Computed values

Formula & Space group & Case & Functional & Remark & Result \\
\hline
monoclinic HfO2 & P21/c, #14 & Si atom occupying a Hf lattice site adjacent to a C atom occupying an O lattice site, charge -2, on the O site with 4 Hf at 2.14 to 2.25 Å, atom: Hf with 6 O at 2.05 to 2.27 Å and 1 C at 2.27 Å, 2.3 Å from the defect & r²SCAN ΔSCF & such values missed their lab check, which had only other elements; the frozen core may make Hf's shifts 10 to 20% too large & core-level Hf 4f binding-energy shift (relative to the perfect crystal) -1.27 eV; initial-state part of the Hf 4f shift (relative to the perfect crystal) -1.01 eV; final-state (screening) part of the Hf 4f shift (relative to the perfect crystal) -0.26 eV \\
HfO2 on SiO2 (both amorphous, model 2) & - & Hf atom (bonded to 5 O at 1.91 to 2.38 Å; 1.3 Å into the amorphous HfO2 from the interface) in a stack & HSE06 ΔSCF & atoms' shifts narrowly missed their lab check; one small model of the interface; the frozen core made Hf's shifts 21% too large in test molecules & core-level Hf 4f binding-energy shift (relative to the mean line inside the amorphous HfO2) 0.18 eV \\
HfZrO4 & Pc & F on O's site next to a vacancy of Zr, polar orthorhombic phase, Hf and Zr in alternate (001) planes, charge -1, on the O site with 2 Hf at 2.04 to 2.13 Å and 1 Zr at 2.17 Å, atom: Hf with 6 O at 2.05 to 2.24 Å and 1 F at 2.13 Å, 2.1 Å from the defect & r²SCAN ΔSCF & such values missed their lab check, which had only other elements; the frozen core may make Hf's shifts 10 to 20% too large & core-level Hf 4f binding-energy shift (relative to the perfect crystal) -0.10 eV; initial-state part of the Hf 4f shift (relative to the perfect crystal) -0.14 eV; final-state (screening) part of the Hf 4f shift (relative to the perfect crystal) 0.04 eV \\
(100)-oriented orthorhombic Hf0.5Zr0.5O2 on amorphous SiO2 & - & Hf atom (bonded to 6 O at 2.05 to 2.10 Å; 2.2 Å from the defect's centre; 4.1 Å into the orthorhombic Hf0.5Zr0.5O2 from the interface) at an O vacancy (charge +2; 5.7 Å into the orthorhombic Hf0.5Zr0.5O2 from the interface) in a stack & r²SCAN ΔSCF on HSE06 geometries & atoms' shifts narrowly missed their lab check; one small model of the interface; the alloy is an ordered stand-in; atoms move off their sites; the defect has rebonded away from its first site; the frozen core made Hf's shifts 21% too large in test molecules & core-level Hf 4f binding-energy shift (relative to the mean line inside the orthorhombic Hf0.5Zr0.5O2 without the defect) 0.23 eV \\
amorphous HfO2 on an amorphous Al2O3 substrate & - & Hf atom (bonded to 6 O at 1.99 to 2.63 Å; 2.1 Å from the defect's centre; 2.8 Å into the amorphous HfO2 from the interface) at an O vacancy (charge 0; 1.7 Å into the amorphous HfO2 from the interface) in a stack & r²SCAN ΔSCF on HSE06 geometries & atoms' shifts narrowly missed their lab check; one small model of the interface; the frozen core made Hf's shifts 21% too large in test molecules & core-level Hf 4f binding-energy shift (relative to the mean line inside the amorphous HfO2 without the defect) 0.00 eV \\
TiN(001)/m-HfO2(010)/TiN(001) stack with 3.7 extra O atoms per nm² & - & Hf atom (bonded to 5 O at 1.99 to 2.19 Å and 1 F at 2.02 Å; bonded to the added F; 3.6 Å into the monoclinic HfO2(010) from the electrode's outer plane) at interstitial F (2.6 Å into the monoclinic HfO2(010) from the electrode's outer plane) in a stack & r²SCAN ΔSCF & atoms' shifts narrowly missed their lab check; one small model of the interface; includes a wider rearrangement of the stack; the frozen core made Hf's shifts 21% too large in test molecules & core-level Hf 4f binding-energy shift (relative to the same atom without the defect) -0.13 eV \\
amorphous HfO2 on an amorphous In2O3 substrate & - & Hf atom (bonded to 8 O at 2.05 to 2.63 Å; 2.4 Å into the amorphous HfO2 from the interface) in a stack & r²SCAN ΔSCF on HSE06 geometries & atoms' shifts narrowly missed their lab check; one small model of the interface; the frozen core made Hf's shifts 21% too large in test molecules & core-level Hf 4f binding-energy shift (relative to the mean line inside the amorphous HfO2) -0.43 eV \\
HfO2/SiO2 on Si(001) (model 2) & - & Hf atom (bonded to 7 O at 2.00 to 2.41 Å; 0.5 Å into the amorphous SiO2 from the SiO2/HfO2 interface nearest the channel's upper face) in a stack & PBEsol ΔSCF on HSE06 geometries & atoms' shifts narrowly missed their lab check; one small model of the interface; a final state kept from drawing electrons into an empty level; the frozen core made Hf's shifts 21% too large in test molecules; includes this model's interface dipole & core-level Hf 4f binding-energy shift (relative to the mean line inside the amorphous HfO2) 1.00 eV; initial-state part of the Hf 4f shift (relative to the mean line inside the amorphous HfO2) 0.87 eV; final-state (screening) part of the Hf 4f shift (relative to the mean line inside the amorphous HfO2) 0.13 eV \\